Calculated properties

r2SCAN+rVV10 predicts that the band of the bend of SnH bonded to three Si (2 modes per cell) at the reacting site before the step Cl* + H* → HCl(g) (at neighbouring atoms of two dimers in one row (Si-Cl and Sn-H)) on otherwise uncovered (001) face of silicon in its 2×1 reconstruction (2.4 nm² cell) (remark: not checked against measurements; this method's intensities are noisy on Si and Ge, and weak ones by twofold or more) has an IR intensity per cell with the field normal to the surface of 0.1 km/mol.

r2SCAN+rVV10 gives a full inhibitor layer of HCOOH (bound by HCOOH → CHO2* + ½ H2) on Cu(111) (clean surface) (1.48 nm² cell, 6.7 molecules per nm²) a maximum opening diameter after the weakest-bound molecule is lost of 3.0 Å, a projected vdW area of the molecules per unit surface area, overlaps counted once of 0.92, a maximum opening diameter of 0.9 Å and an average adsorbate height above the surface (to the top atom of each molecule) of 3.6 Å.

TASK on r2SCAN geometries predicts that the prism-plane stacking fault with (11-20) fault plane in InN (space group P6_3mc) (with a shift of 1/2[1-101], repeated every 30 Å) (remark: not checked against measurements) has a theoretical bandgap of the fault-free crystal of 0.597 eV.

DFT (PBEsol) gives Zn on Ru's site in RuAl (space group Pm-3m) (remark: not checked against measurements) a formation energy relative to the most stable Zn site in the extreme Ru-rich limit, where a native defect has zero formation energy of 0.90 eV, a formation energy relative to the most stable Zn site in the extreme Al-rich limit, where a native defect has zero formation energy of 0.00 eV and a relative formation energy of Zn (most stable site = 0) at chemical potentials midway between the two limits of 0.00 eV.

r2SCAN meta-GGA predicts that an H atom (neighbours In at 1.92 Å (which has 5 O), In at 1.98 Å (5 O); nearest O at 2.56 and 2.62 Å) at an O vacancy holding one H (charge +1; as H on metal; the missing O was bonded to 3 In and 1 Ga; nearest metals In at 2.2 Å, Ga at 2.3 Å, In at 2.3 Å, In at 2.7 Å and Ga at 3.6 Å) in InGaZnO4 in the amorphous state (remark: such values missed their lab check, which had only other elements; a learned potential made the glass) has a C_Q (e²qQ/h) of ²H of 0.053 MHz and a quadrupolar asymmetry of 0.23.

scalar-relativistic r2SCAN predicts that an isolated pair of neutral Cr and Sr atoms (lowest electronic state found, classical scattering by the repulsive part of the potential, Cr striking Sr at rest, by laboratory energy) (remark: not checked against measurements) has a nuclear stopping cross-section S_n(E) at E = 159 eV of 291 eV Å², a nuclear stopping cross-section S_n(E) at E = 478 eV of 542 eV Å², a nuclear stopping cross-section S_n(E) at E = 1593 eV of 974 eV Å² and a nuclear stopping cross-section S_n(E) at E = 4780 eV of 1450 eV Å².

HSE06 on r2SCAN geometries predicts that the 90° Shockley partial in Ge (space group Fd-3m) (Burgers vector 1/6⟨112⟩, line along ⟨110⟩, glide plane (111), core structure: glide set, with the single-period reconstruction, dipole array with cores 20 Å apart) (remark: the same calculation in r2SCAN missed its lab check) has a dislocation core energy difference from the r2SCAN lowest-energy core reconstruction of 0.050 eV/Å.

r2SCAN+rVV10 gives the reaction Si-N + HF → Si-F + H-N of one molecule with one Si-N bond in amorphous Si44N62H26 (a model of SiN:H at 20 at.% H concentration) (at one 1.76 Å bond picked as typical, with the attacked Si bonded to 4 N, and the leaving N to 1 H and 2 Si at angles of 103° and 121° to the bond) (remark: the glass is a bond-switching model) a zero-point energy correction to the pre-reaction complex energy (relative to the free gas and the empty glass) of 0.07 eV.

RPBE//rev-vdW-DF2 predicts that the elementary step Ta(NH)Cl3(ad) → TaCl3(ad) + NH(ad) on ε-TaN(10-11) terminated by N atoms (remark: this method puts whole depositions too far uphill) has a ΔE_rxn (species adsorbed separately) of 0.13 eV.

ωB97X-D3(BJ) gives gaseous AlH2(NHtBu) (name: (tert-butylamido)dihydridoaluminium) a zero-point energy correction of 4.165 eV.

r2SCAN on HSE06 geometries gives an aluminum–fluorine defect pair (Al_Si–F_O) in α-quartz SiO2 (space group P3_221) (charge -1, spin 1/2, about C1 symmetry, nucleus: O with 2 Si at 1.61 to 1.65 Å, 1.65 Å from the atom with the most spin) (remark: this charge is never the stable one) a ¹⁷O C_Q of -4.25 MHz and a net spin within the atom's Voronoi cell of 0.108 electrons.

r2SCAN+rVV10 predicts that one HCl molecule on free-standing monolayer h-BN with a triangular nine-atom hole (six B and three N) whose 9 rim atoms each carry one H (in its physisorption well) (remark: the molecule can also react with the sheet) has a largest sheet-atom displacement of 0.28 Å and a M_tot (spin) of 0.00 μB.

PBEsol (partly with r2SCAN force constants) + T-matrix and Boltzmann transport predicts that a hydrogen dopant on a nitrogen site (H_N) in hexagonal GaN (neutral, H relaxed off the site, like an interstitial beside a vacancy, 1e20 defects/cm³, averaged over directions) (remark: the same calculation in r2SCAN missed its lab check; from a small supercell, whose images affect the defect strongly) has a phonon thermal conductivity at 300 K with the defect's mass mismatch but unchanged force constants of 220 W/(m·K) and a lattice thermal conductivity κ_L at 300 K including only the force-constant perturbation of the defect of 73.8 W/(m·K).

r2SCAN+rVV10 gives MoCl5 on 4H-SiC(0001) terminated by one OH group per surface Si atom (coverage 1.02 per nm², intact) (remark: the gap nearly closes, so it's sensitive to the cell and method; an idealized termination) a shortest adsorbate-surface Cl(ads)···H(surf) contact (non-bonded) of 2.71 Å and a largest Δr(Mo–Cl) upon adsorption of 0.061 Å.

optB88-vdW//r2SCAN+rVV10 predicts that the reaction MoO2Cl2 → MoO2Cl* + Cl* at a full inhibitor layer of butanal (bound by butanal → C4H7O* + ½ H2; 5.9 per nm²) on Mo(110) (clean surface) (1.54 nm² cell) (remark: not checked against measurements; from a constrained structure, not a true saddle; the adsorbed precursor is ionized, so this holds only at about one per cell; the inhibitors move aside, over an unknown barrier) has a barrier height measured from the adsorbed state of 1.86 eV.

a collision-limit estimate on CCSD(T)//PBE0-D3(BJ) gives the gas-phase reaction AlMe2(GeH3) → AlMe2 + GeH3 (remark: not checked against measurements) a log10 of the upper-bound first-order rate constant (s⁻¹) in the high-pressure limit at 200 °C of -15.7, a log10 of the upper-bound first-order rate constant (s⁻¹) in the high-pressure limit at 300 °C of -10.1 and a log10 of the upper-bound first-order rate constant (s⁻¹) in the high-pressure limit at 400 °C of -6.1.

scalar-relativistic MP2 predicts that an isolated pair of neutral B and Tl atoms (lowest electronic state found, head-on collision, by centre-of-mass energy) (remark: not checked against measurements; lacks spin-orbit coupling, which matters here) has an apsis of the collision at 1 eV of 1.682 Å, an apsis of the collision at 3 eV of 1.569 Å, an apsis of the collision at 10 eV of 1.373 Å, an apsis of the collision at 30 eV of 1.131 Å and an apsis of the collision at 100 eV of 0.866 Å.

ωB97M-V//ωB97X-D3(BJ) predicts that gaseous Ir(allyl) (name: (allyl)iridium) has an Ir 6s character of the added electron's orbital in the geometry-optimised anion of 52 %, an Ir 5d character of the added electron's orbital in the geometry-optimised anion of 10 %, a C 2p character of the added electron's orbital in the geometry-optimised anion of 8 %, a fraction of the relaxed anion's excess-electron orbital outside the occupied free-atom shells of 28 % and a r_rms (added-electron orbital, anion at its optimized geometry) of 2.4 Å.

r2SCAN-D4//ωB97X-D3(BJ) predicts that the gas-phase dissociative electron attachment e⁻ + IrCp(C2Me2) → Ir(C2Me2)⁻ + Cp (C2Me2: 2-butyne) (remark: not checked against measurements; a ground state's spin is unsure) has a 0 K thermochemical threshold energy of 4.04 eV.

RPBE//rev-vdW-DF2 predicts that Mo(OH) bound to the silicon-terminated (10-11) face of hexagonal-phase MoSi2 (remark: the same calculation in rev-vdW-DF2 missed its lab check) has a formation energy with Mo(s), H2O(g) and H2(g) as reference states of -0.36 eV.

RPBE//rev-vdW-DF2 gives the reaction (CH3)2NNH2(g) → N2(g) + 2 CH4(g) (remark: not checked against measurements) a reaction energy (electronic) of -2.30 eV, a reaction free energy ΔG(T = 200 °C, p_i = 1 bar for each gas) of -3.86 eV, a reaction free energy ΔG(T = 300 °C, p_i = 1 bar for each gas) of -4.13 eV and a reaction free energy ΔG(T = 400 °C, p_i = 1 bar for each gas) of -4.41 eV.

rev-vdW-DF2 predicts that the N_Rh defect 5.2 Å below the Rh(110) surface (N relaxes off the site) has a height of N relative to the top atomic plane of the clean surface of -3.95 Å, a shift of N from its lattice site of 1.82 Å, a shortest d(N–Rh) of 1.96 Å, a Bader charge on N of -0.77 e and a largest host-lattice atomic displacement u_max of 0.10 Å.

r2SCAN+rVV10//rev-vdW-DF2 predicts that the step c-[CH2CH2CH2CH2CH2CH2CH2CH](ad) → c-[CH2CH2CH2CH2CH2CH2CHCH](ad) + H(ad) on the Si-terminated (011) facet of IrSi (b < a < c) (remark: not checked against measurements) has a ΔE_rxn (species adsorbed separately) of 0.13 eV.

PBEsol on r2SCAN geometries predicts that dissolved Ti in Ru (space group P63/mmc) (remark: the same calculation in r2SCAN missed its lab check on differences between solutes) has an equilibrium activation energy for diffusion by the vacancy mechanism, relative to its most stable site of 5.29 eV.